Computed values

* C4H5N3O2 [P1], at 2 GPa: EV93 (remark: doubtful) mean electron effective mass 3.69 electron masses
* Cs2NaInBr6 [Fm-3m]: GGA-PBEsol mean electron effective mass 0.31 electron masses
* C11H15CuCl2N2O2 [P1], at 1 GPa: DFT-LDA (remark: doubtful) mean electron effective mass 5.24 electron masses
* TaNa3F8 [C2/c], +1% biaxial strain in the (100) plane: GGA-PBEsol (remark: doubtful) mean electron effective mass 6.69 electron masses
* fcc Ar: LDA+SOC (remark: doubtful: the result may owe much to the strain of another method's geometry) mean electron effective mass 0.61 electron masses [expt.: electron mass 0.45 m_e (solid, from Wannier series of methyl iodide impurity, impurity absorption spectra)]
* Ca2Cs4Cl4IBr3 [Amm2]: r²SCAN mean electron effective mass 0.38 electron masses
* C6H6TlIO2 [P-1], on the lattice of C6H6AlIO2: DFT-LDA mean electron effective mass 0.95 electron masses
* YScInN3 [Imm2], +1.5% uniaxial strain along [001]: MS2 mean electron effective mass 0.40 electron masses
* Mg4CsPAs2 [P4/mmm]: OFR2 (remark: doubtful) mean electron effective mass 0.36 electron masses
* C3NH5Cl, sheet: SCAN mean electron effective mass 6.49 electron masses
* C2H8N2 [P21/c], at 2 GPa: r2SCAN+D3(BJ) mean electron effective mass 0.58 electron masses
* double perovskite TaLa2NaO6, +1.6% biaxial strain in the (100) plane: r²SCAN (remark: doubtful) mean electron effective mass 1.51 electron masses
* MoMnBr5 [C2/c]: vdW-DF-C09 (remark: doubtful) mean electron effective mass 1.62 electron masses
* S [C2/c], at 2 GPa: HSE06+D3 mean electron effective mass 0.69 electron masses
* VLi3O4 [P2/c], -3% uniaxial strain along [010], other dimensions held: r²SCAN mean electron effective mass 3.42 electron masses
* BaAs2O6 [C2/c]: r²SCAN mean electron effective mass 0.50 electron masses
* Ti2Ba3O3S4 [P63]: HSE (remark: doubtful) mean electron effective mass 1.94 electron masses
* h-BN, -1.5% biaxial strain in the (0001) plane: MS2 mean electron effective mass 0.53 electron masses
* BaSr3S4 [P4/mmm]: r²SCAN (remark: doubtful) mean electron effective mass 0.44 electron masses
* C6H4ClN3 [P-1], at 1 GPa: PBEsol+D3(BJ) (remark: doubtful) mean electron effective mass 3.54 electron masses
* C8H19AlCl2N2 [P21]: HSE06+D3 mean electron effective mass 1.04 electron masses
* SnSi2O6 [C222]: r²SCAN mean electron effective mass 0.62 electron masses
* NaCP [Cm], at 0.5 GPa: GGA-PBEsol mean electron effective mass 0.45 electron masses
* Al3GaMg2O8 [R3m], +2.4% biaxial strain in the (10-10) plane: HSE mean electron effective mass 0.35 electron masses
* MgHgCd2Te4 [Cm]: GGA-PBEsol mean electron effective mass 0.05 electron masses
* Ti4Bi2NaCsO12 [Amm2], -1.5% biaxial strain in the (001) plane, other dimensions held: r²SCAN mean electron effective mass 0.54 electron masses
* C4H16B5NO11 [P1], +1.5% biaxial strain in the (001) plane: r2SCAN+rVV10 (remark: doubtful: the cell isn't fully relaxed) mean electron effective mass 0.71 electron masses
* MgMnMo2O8 [P2]: GGA-PBEsol (remark: doubtful) mean electron effective mass 1.94 electron masses
* GaLaN2 [P3121], -3.6% uniaxial strain along [0001]: GGA-PBEsol (remark: doubtful: two programs disagree under PBEsol) mean electron effective mass 1.27 electron masses
* F [Pbca]: DFT-LDA mean electron effective mass 2.60 electron masses
* MgSr4O5 [I4/m]: MVS (remark: doubtful) mean electron effective mass 0.58 electron masses
* tetragonal TiCaO3 perovskite: r2SCAN+D3(BJ) (remark: doubtful) mean electron effective mass 0.83 electron masses